DFT results

Ba$_2$Cu$_2$P$_2$Te$_2$O$_{13}$ [C2/c]; r²SCAN+U; 5s orbital population per Te atom (occupied states): 1.4; normalized first moment of the occupied Te 5s projected density of states about the VBM: -8.20 eV; 5p orbital population per Te atom (occupied states): 1.9; normalized first moment of the occupied Te 5p projected density of states about the VBM: -4.36 eV; 2p orbital population per O atom (occupied states): 5.1; normalized first moment of the occupied O 2p projected density of states about the VBM: -2.78 eV
CsScP$_2$Se$_2$S$_5$ [C2]; r²SCAN+rVV10; 5p orbital population per Cs atom (occupied states): 6.0; normalized first moment of the occupied Cs 5p projected density of states about the VBM: -7.38 eV; 3d orbital population per Sc atom (occupied states): 1.6; normalized first moment of the occupied Sc 3d projected density of states about the VBM: -2.24 eV; 3p orbital population per P atom (occupied states): 2.8; 4p orbital population per Se atom (occupied states): 4.6
HfPt6Sb [P4/mmm]; r2SCAN; 5p orbital population per Sb atom (occupied states): 3.2; barycentre of the filled part of the Sb 5p band referenced to the Fermi energy: -5.81 eV
Fe3GaB [C2/m]; r2SCAN; 2p orbital population per B atom (occupied states): 2.8; barycentre of the filled part of the B 2p band referenced to the Fermi energy: -5.03 eV
intermetallic Ca$_2$Au$_5$Ga$_3$ [P$\bar{4}$m2]; r2SCAN; 5d orbital population per Au atom (occupied states): 9.7; barycentre of the filled part of the Au 5d band referenced to the Fermi energy: -4.80 eV; 4s orbital population per Ga atom (occupied states): 1.2; barycentre of the filled part of the Ga 4s band referenced to the Fermi energy: -6.86 eV; 4p orbital population per Ga atom (occupied states): 2.5; barycentre of the filled part of the Ga 4p band referenced to the Fermi energy: -3.44 eV
intermetallic La$_3$Ag$_2$Au [P4/mmm]; r2SCAN; 5d orbital population per Au atom (occupied states): 9.5; barycentre of the filled part of the Au 5d band referenced to the Fermi energy: -4.88 eV
pyrite-type SnO2 [Pa-3]; r2SCAN; 5s orbital population per Sn atom (occupied states): 0.7; normalized first moment of the occupied Sn 5s projected density of states about the VBM: -6.58 eV; 5p orbital population per Sn atom (occupied states): 0.9; normalized first moment of the occupied Sn 5p projected density of states about the VBM: -3.85 eV; 2p orbital population per O atom (occupied states): 5.0; normalized first moment of the occupied O 2p projected density of states about the VBM: -2.34 eV
monoclinic neodymium dititanate [P2$_1$]; r2SCAN; 5d orbital population per Nd atom (occupied states): 1.2; normalized first moment of the occupied Nd 5d projected density of states about the VBM: -2.55 eV; 3d orbital population per Ti atom (occupied states): 2.0; normalized first moment of the occupied Ti 3d projected density of states about the VBM: -2.83 eV; 2p orbital population per O atom (occupied states): 4.9; normalized first moment of the occupied O 2p projected density of states about the VBM: -1.92 eV